{"formula": "Ca1 Sn1 Sr1", "sg": "No. 62", "xc": "GGA-PBEsol", "E_form [eV per atom]": -0.72}
{"formula": "ordered Mo0.25W0.75Se1.5Te0.5", "case": "freestanding sheet", "xc": "GGA-PBE", "remark": "doubtful", "ionization energy [eV]": 4.84}
{"formula": "Co2 Mn1 Ti1", "sg": "No. 225", "case": "(1 1 0) facet, 6.0 Å film", "xc": "DFT-LDA", "mean density of states in a window of roughly ±0.2 eV centred on EF [states/eV per atom]": 0.973, "maximum local spin moment [μB]": 2.989}
{"formula": "Pd", "sg": "Fm-3m", "case": "(111) surface, 13.7 Å film", "xc": "optB88-vdW", "remark": "doubtful: it includes the strain energy of another functional's geometry", "surface energy [J/m²]": 1.58, "experimental value": "Pd (fcc, Fm-3m): mean surface energy 2.1 J/m²"}